DFT results

Q: What does r2SCAN give for InPbSi (P6_3/mmc, No. 194) (under 1.5 GPa)?
A: The change in cell volume is -2.720 %.

Task: estimate the GW (G0W0 from PBE) result for KMgScN2 (P-4m2, No. 115) (+0.8% strain applied along the [001] axis).
Answer: theoretical minimum direct energy gap 3.386 eV

Q: What does PBEsol give for SnSiO4 (Cmmm) (-1.5% biaxial strain in the (001) plane, other dimensions held)?
A: The theoretical bandgap energy is 2.5 eV.

Task: estimate the rev-vdW-DF2 result for Zr3TiN2 (Pm, No. 6).
Answer: DOS within ~0.4 eV of E_F 0.537 states/eV per atom

Task: estimate the PBE result for wurtzite cadmium(II) sulfide.
Answer: harmonic mean of the directional hole effective masses 0.336 m0, G_Hill 17.45 GPa, Hill-averaged Young's modulus 47.27 GPa, elastic stiffness coefficient c11 78.97 GPa and elastic stiffness coefficient c12 45.27 GPa
As measured, it has a hole mass of 0.8 m_e (300 K), a shear modulus of 15 GPa (hexagonal, polycrystal, 293 K), a Young's modulus of 45 GPa, a C11 of 84.31 GPa (wurtzite, single crystal, 300 K, adiabatic) and a C12 of 52.08 GPa (B4 (α-ZnS type), 300 K).

Task: estimate the PBE result for B3 magnesia (keeping the ZnO lattice).
Answer: theoretical minimum direct energy gap 3.289 eV
In experiments on unstrained MgO (magnesia, Fm-3m), the band gap is 7.8 eV.

Task: estimate the PET-OMat-S (machine-learned potential) result for AlB2-type zirconium boride (+2.4% strain applied along the [11-20] axis) (remark: without LO-TO splitting).
Answer: highest optical phonon frequency at Γ 734 1/cm

Task: estimate the PW91 result for MnZnAl4Te8 (C2).
Answer: magnetic moment per atom 0.4 Bohr magnetons per atom